Calculated properties

r2SCAN predicts that NiAl (CsCl prototype) with Al replaced by Ag at the Σ5 [001](310) STGB (GB solute coverage = 3.86 atoms nm⁻²) (remark: the solute changed the boundary's structure) has a nearest-neighbor Ag-Al distance (shortest) of 2.44 Å, a nearest-neighbor Ag-Ni distance (shortest) of 2.63 Å, a minimum Ag-Ag internuclear distance of 2.86 Å, a Bader charge qB of the Ag impurity of -0.54 e and a Δδn (normal expansion, relative to clean GB) of 0.06 Å. r2SCAN gives Ag on the Sc site at the Σ5 (210)[001] symmetric tilt grain boundary of L1_2 Al3Sc (GB solute coverage = 2.68 atoms nm⁻²) a nearest-neighbor Ag-Al distance (shortest) of 2.57 Å, a nearest-neighbor Ag-Sc distance (shortest) of 2.97 Å and a Δδn (normal expansion, relative to clean GB) of -0.02 Å.